{"compound": "Mo₂NCl₇", "space_group": "P1̄, no. 2", "method": "r²SCAN+U+rVV10", "single-crystal elastic constant C44 [GPa]": 5.3, "single-crystal elastic constant C55 [GPa]": 5.7, "single-crystal elastic constant C66 [GPa]": 8.2, "single-crystal elastic constant C14 [GPa]": 0.9, "single-crystal elastic constant C15 [GPa]": 0.4, "single-crystal elastic constant C16 [GPa]": 3.1}
{"compound": "K₃Pa₂NpSe₆", "space_group": "C2/m, no. 12", "method": "r²SCAN+rVV10", "Fermi-level density of states g(EF) in the presence of SOC [per eV per atom]": 0.40}